First-principles data

Compound; System; Functional; Remark; Result
hydroxylated α-Al₂O₃(0001) surface with 15.3 bridging OH groups per nm²; ordered monolayer of the aminosilane C15H35NSi (O-H* + R-SiMe2(NMe2) → O-SiMe2R* + HNMe2, R = undecyl), areal density 2.04 nm⁻², 2-molecule supercell; rev-vdW-DF2; "this kind of calculation missed its lab check; such changes were mostly too negative"; surface-dipole contribution to the work function change on coating (vacuum-level step, no band bending) 0.27 eV
bare anatase TiO₂(101) slab; ordered monolayer of the alcohol C18H38O (R-OH → RO* + H*, R = octadecyl, H* on a surface anion), areal density 2.58 nm⁻², 1-molecule supercell; rev-vdW-DF2; "this kind of calculation missed its lab check; such changes were mostly too negative; protons moved, so the layer isn't quite the equation's product"; surface-dipole contribution to the work function change on coating (vacuum-level step, no band bending) -1.32 eV
(111) face of bare copper; ordered monolayer of the amine C8H19N (R-NH2 → RNH2*, R = octyl), areal density 3.64 nm⁻², 1-molecule supercell; r2SCAN+rVV10 on rev-vdW-DF2 geometries; "this kind of calculation missed its lab check; such changes were mostly too negative"; work function shift ΔΦ on coating -2.49 eV
(110) face of bare molybdenum; ordered monolayer of the phosphonic acid C4H11O3P (R-PO(OH)2 → RPO3H* + ½ H2, R = butyl), areal density 3.58 nm⁻², 1-molecule supercell; r2SCAN+rVV10 on rev-vdW-DF2 geometries; "this kind of calculation missed its lab check; such changes were mostly too negative"; work function shift ΔΦ on coating -1.92 eV
bare TiN(100); ordered monolayer of the sulfonic acid C12H26O3S (R-SO3H → RSO3* + ½ H2, R = dodecyl), 4.48 molecules per nm², 2 per cell; BEEF-vdW on rev-vdW-DF2 geometries; "this kind of calculation missed its lab check; such changes were mostly too negative"; work function shift ΔΦ on coating 0.88 eV
pristine m-HfO₂(-111); ordered monolayer of the carboxylic acid C12H22O2 (R-COOH → RCOO* + H*, R = undec-10-enyl, H* on a surface anion), areal density 2.29 nm⁻², 1-molecule supercell; rev-vdW-DF2; "this kind of calculation missed its lab check; such changes were mostly too negative"; surface-dipole contribution to the work function change on coating (vacuum-level step, no band bending) -1.35 eV
bare Ru(0001); ordered monolayer of the sulfonic acid C8H18O3S (R-SO3H → RSO3* + ½ H2, R = octyl), 4.54 molecules per nm², 2 per cell; r2SCAN+rVV10 on rev-vdW-DF2 geometries; "this kind of calculation missed its lab check; such changes were mostly too negative"; work function shift ΔΦ on coating -3.02 eV
pristine m-WO₃(001); ordered monolayer of the amine C4H11N (R-NH2 → RNH2*, R = butyl), areal density 3.69 nm⁻², 2-molecule supercell; rev-vdW-DF2; "this kind of calculation missed its lab check; such changes were mostly too negative"; surface-dipole contribution to the work function change on coating (vacuum-level step, no band bending) -2.13 eV
α-cristobalite SiO2(101) with 4.9 single silanols per nm²; ordered monolayer of the silanetriol C12H28O3Si (O-H* + R-Si(OH)3 → O-Si(OH)2R* + H2O, R = dodecyl), 4.9 molecules per nm², 2 per cell; optB88-vdW on rev-vdW-DF2 geometries; "this kind of calculation missed its lab check; such changes were mostly too negative; the silanes aren't cross-linked"; surface-dipole contribution to the work function change on coating (vacuum-level step, no band bending) -0.09 eV
(110) face of bare tungsten; ordered monolayer of the phosphonic acid C12H27O3P (R-PO(OH)2 → RPO3* + H2, R = dodecyl), areal density 4.72 nm⁻², 1-molecule supercell; BEEF-vdW on rev-vdW-DF2 geometries; "this kind of calculation missed its lab check; such changes were mostly too negative"; work function shift ΔΦ on coating -1.59 eV
Si(111), with one H on each top Si atom; ordered monolayer of the alkyne C10H18 (Si-H* + R-C≡CH → Si-CH=CHR*, R = octyl), 5.21 molecules per nm², 2 per cell; optB88-vdW on rev-vdW-DF2 geometries; "this kind of calculation missed its lab check; such changes were mostly too negative"; surface-dipole contribution to the work function change on coating (vacuum-level step, no band bending) -1.13 eV
pristine m-ZrO₂(-111); ordered monolayer of the sulfonic acid C18H38O3S (R-SO3H → RSO3* + H*, R = octadecyl, H* on a surface anion), areal density 2.25 nm⁻², 1-molecule supercell; rev-vdW-DF2; "this kind of calculation missed its lab check; such changes were mostly too negative"; surface-dipole contribution to the work function change on coating (vacuum-level step, no band bending) -1.05 eV
uncoated Cu₂O(111) substrate; ordered monolayer of the alcohol C10H5F17O (R-OH → RO* + H*, R = 1H,1H,2H,2H-perfluorodecyl, H* on a surface anion), areal density 1.61 nm⁻², 1-molecule supercell; r2SCAN+rVV10 on rev-vdW-DF2 geometries; "this kind of calculation missed its lab check; such changes were mostly too negative; a non-stoichiometric surface may be more stable; protons moved, so the layer isn't quite the equation's product; includes a rearrangement of the surface; the reference surface relaxed to a lower form"; surface-dipole contribution to the work function change on coating (vacuum-level step, no band bending) -1.05 eV
bare wurtzite ZnO(10-10); ordered monolayer of the phosphonic acid C7H9O3P (R-PO(OH)2 → RPO3H* + H*, R = benzyl, H* on a surface anion), areal density 2.39 nm⁻², 2-molecule supercell; rev-vdW-DF2; "this kind of calculation missed its lab check; such changes were mostly too negative; protons moved, so the layer isn't quite the equation's product"; surface-dipole contribution to the work function change on coating (vacuum-level step, no band bending) -0.62 eV
(0001) face of bare cobalt; ordered monolayer of the carboxylic acid C7H6O2 (R-COOH → RCOO* + ½ H2, R = phenyl), areal density 4.76 nm⁻², 2-molecule supercell; optB88-vdW on rev-vdW-DF2 geometries; "this kind of calculation missed its lab check; such changes were mostly too negative; noisy by about 0.05 eV"; work function shift ΔΦ on coating -1.71 eV
(111) face of bare gold; ordered monolayer of the phosphonic acid C12H27O3P (R-PO(OH)2 → RPO3H* + ½ H2, R = dodecyl), areal density 3.43 nm⁻², 1-molecule supercell; r2SCAN+rVV10 on rev-vdW-DF2 geometries; "this kind of calculation missed its lab check; such changes were mostly too negative; without the herringbone reconstruction"; work function shift ΔΦ on coating -0.68 eV